Simulation summary

| compound | case | theory | remark | energy to press the molecule through the layer, relative to the gas [eV] |
|---|---|---|---|---|
| H2 adsorbed on the Ru(0001) surface precovered with 11.8 × 10^14 O atoms/cm² | cell cross-section 1.02 nm^2 | optB88-vdW//rev-vdW-DF2 | a rough estimate, and no saddle | 0.29 |
| RhCl(PF3)2 on Rh(111) with 5.1 preadsorbed C2H5 per nm² | cell cross-section 1.57 nm^2 | rev-vdW-DF2 | a rough estimate, and no saddle | 0.35 |